DFT results

Compound  Symmetry  Theory  Cell volume per atom [Å³/atom]
PbMg7Hg4Zn4S16  No. 82  r²SCANh  23.2
Ba3Nb2S7  No. 139  r2SCAN  24.9
Ni5Zn2Si  No. 65  r2SCAN  11.1
Sc6S5  R-3m  r2SCAN  18.8
Ti3C  No. 71  r2SCAN  14.6
Sr8Ca15ZnSb16  No. 8  HSEsol  34.9
CdGaSbS  R3m  r2SCAN  27.2
LiNb7O12  No. 14  r2SCAN  12.6
BaGaAlTe4  No. 125  r²SCAN+rVV10  35.1
Ag2OsBr6  R-3  r²SCAN+rVV10  26.2
HfRh31  No. 221  r2SCAN  13.9
Rb4HfSe4  No. 137  r²SCAN+rVV10  37.6